formula & system & method & remark & change on doping in the vacuum-level step (face with the higher vacuum level before doping minus face with the lower vacuum level before doping) [eV] \\
\hline
vacuum-separated Hf₀.₅Zr₀.₅O₂ (001) slab containing 6 cation layers and constructed from the monoclinic structure (space group P21/c) & Hf and Zr in alternate planes, 2×1 cell, bare, doped with 1 La for Hf and 1 interstitial H per 53 Å² cell, dopants in the middle layers & PBEsol on r²SCAN+rVV10 geometries & not checked against measurements; its sign can depend on which middle layer the dopants took & -0.22 \\